## Al₂Sc₃As₃Se₃ [Pmm2]
LAK results
effective mass of electrons: 0.82 m_e

## Bi₁₀Sn₂Se₉O₁₂ [Amm2], middle dopant pair
GGA-PBEsol results
remark: doubtful: the cells may differ in a second way, such as a distortion that only some of them made, so their differences needn't come from the stated change
pair interaction energy E_int (negative values indicate attraction): -0.087 eV

## In₄Pd₃Pt [R3], copper-for-palladium substitution, substitution level 1/12
r²SCAN results
remark: doubtful
electronic density of states near the Fermi level (within about 0.4 eV): 0.213 states/eV per atom

## WTiMo2Se8 [Imm2]
r²SCAN results
electronic density of states near the Fermi level (within about 0.4 eV): 0.289 states/eV per atom

## NaGe₆ [Cmcm]
r²SCAN results
formation enthalpy: 0.02 eV/atom

## Cu₂CaO₃ [Pmmn], nickel-for-calcium substitution, substitution level 1/8
GGA-PBEsol results
maximum spin magnetic moment on a single atom: 1.325 μB

## Ga₅InTeSe₅, neutral indium on the gallium site (site 1 of 5) in a sheet, 36-atom host supercell, chemical potentials taken from the elemental phases
r²SCAN results
E_form: 0.22 eV

## Nb3Ir [Pm-3n], Na substituting for Nb, 1 in 24
HSE results
remark: doubtful
substitutional energy: 3.63 eV

## Ba2MnReO6 [I4/mmm], neutral O vacancy (site 1 of 2), 30-atom cell
GGA-PBEsol results
remark: doubtful
electronic density of states near the Fermi level (within about 0.4 eV): 0.386 states/eV per atom
spin polarization near EF: -25.50 %
total magnetic moment per cell: 8.004 μB
maximum spin magnetic moment on a single atom: 3.699 μB

## Ca5Ir3S6O6 [P-62m]
PBEsol+SOC results
electronic density of states near the Fermi level (within about 0.4 eV): 0.527 states/eV per atom
maximum spin magnetic moment on a single atom: 0.401 μB
largest magnitude of the atomic orbital moment μL: 0.164 μB

## Zn₂ZrMg (110) surface [P4/mmm], 6.5 Å thick
MACE-MPA-0 (machine-learned potential) results
surface energy per unit area: 1.11 J/m^2

## Cu₃Pd₂Y₂ [C2/m]
PET-MAD-S 1.6 (machine-learned potential) results
atomic volume: 17.5 Å³/atom

## Sc₅SbTe₄ (001) surface [I4/m], 8.7 Å thick
LDA results
vacuum work function: 3.70 eV

## SnW₃S₄Se₄ [Pm]
HSEsol results
electronic density of states near the Fermi level (within about 0.4 eV): 0.154 states/eV per atom

## Au₃TlO₆ [C2/m]
MS-B86bl results
calculated Eg (direct): 1.586 eV

## PtZr₂Mg (110) surface [P4mm], 9.4 Å thick
HSE results
calculated Eg: 0.00 eV